DFT results

La3BiS6 (P2_1/m), gap: HSE06, wavelength: 589, thickness: 500 by r2SCAN+rVV10 with independent particles and HSE06's gap, at 589 nm => refractive index at 589 nm 3.20, birefringence at 589 nm 0.079
LaScSe3 (Pnma), gap: HSE06, wavelength: 589, thickness: 500 by r2SCAN+rVV10 with independent particles and HSE06's gap, at 589 nm => refractive index at 589 nm 3.12, birefringence at 589 nm 0.131
ZnSnF6 (R-3), gap: HSE06, wavelength: 589, thickness: 500 by r2SCAN with independent particles and HSE06's gap, at 589 nm => refractive index at 589 nm 1.48, birefringence at 589 nm 0.002
LiSbS2 (Pnma), gap: HSE06, wavelength: 589, thickness: 500 by r2SCAN+D4 with independent particles and HSE06's gap, at 589 nm => refractive index at 589 nm 3.05, birefringence at 589 nm 0.325